TbAu3Al7 (R-3c) by r²SCAN => first-neighbor distance r(Au–Al) 2.57 Å, first-neighbor distance r(Tb–Au) 3.23 Å
Zr2PtAu (P21/m, No. 11) by r²SCAN => elastic stiffness C46 2.6 GPa
TaAs2 (C2/m, No. 12) by r²SCAN => compression modulus 144 GPa
PbTcO4I (C2/m, No. 12) by r2SCAN+rVV10 => electron effective mass 3.80 m_e